Simulation summary

r2SCAN gives Be3ZnRbF9 (P-6c2, No. 188) a frequency of the highest polar LO mode of 984 cm-1.
r2SCAN gives ScAgSrS3 (P21/m, No. 11) a frequency of the highest polar LO mode of 346 cm-1.
r2SCAN predicts that BiNbO4 (P-1) has a frequency of the highest polar LO mode of 872 cm-1.
PBEsol+U predicts that double perovskite WMnBa2O6 has a frequency of the highest polar LO mode of 706 cm-1.
r2SCAN predicts that Y2CaGe4O12 (Cmme, No. 67) has a frequency of the highest polar LO mode of 890 cm-1.
r2SCAN predicts that MgBa2F6 (I4/mmm, No. 139) has a frequency of the highest polar LO mode of 593 cm-1.
r2SCAN gives Ga2Bi2BaO7 (C2, No. 5) a frequency of the highest polar LO mode of 774 cm-1.
r2SCAN and r2SCAN+rVV10 gives Bi4Te3Se3 (R3m) a frequency of the highest polar LO mode of 166 cm-1.
r2SCAN gives V2Ba3Li2O7Cl4 (C2/m, No. 12) a frequency of the highest polar LO mode of 972 cm-1.
r2SCAN gives GaPdAgO4 (Imma, No. 74) a frequency of the highest polar LO mode of 642 cm-1.
r2SCAN gives NH4LiBeF4 (Pna21) a frequency of the highest polar LO mode of 3462 cm-1.
r2SCAN predicts that AgErBaS3 (C2/m, No. 12) has a frequency of the highest polar LO mode of 297 cm-1.
r2SCAN gives RbSO2F (P21/m, No. 11) a frequency of the highest polar LO mode of 1231 cm-1.
r2SCAN and HSE06 gives alpha-CuI2O6 a frequency of the highest polar LO mode of 826 cm-1.
r2SCAN+rVV10 and HSE06 gives TcH3C2O2Cl2 (P-1, No. 2) a frequency of the highest polar LO mode of 3158 cm-1.
r2SCAN and r2SCAN+rVV10 gives Zn4Te3Se (P-43m) a frequency of the highest polar LO mode of 218 cm-1.
r2SCAN gives CsLiCrO4 (P21/c) a frequency of the highest polar LO mode of 1008 cm-1.
r2SCAN gives pseudo-scheelite ReCsO4 a frequency of the highest polar LO mode of 1002 cm-1.
r2SCAN gives Sb6O7(SO4)2 (Ccc2) a frequency of the highest polar LO mode of 1209 cm-1.
r2SCAN gives TaIrSr2O6 (C2/m, No. 12) a frequency of the highest polar LO mode of 766 cm-1.
r2SCAN+U and HSE06 gives BaMn3P4O14 (P21/c, No. 14) a frequency of the highest polar LO mode of 1228 cm-1.
r2SCAN and r2SCAN+rVV10 gives monoclinic K2TeCl6 a frequency of the highest polar LO mode of 299 cm-1.
r2SCAN+U and HSE06 predicts that VGaF6 (R-3, No. 148) has a frequency of the highest polar LO mode of 686 cm-1.
r2SCAN and HSE06 predicts that Zr2ZnAg2F14 (C2/m, No. 12) has a frequency of the highest polar LO mode of 666 cm-1.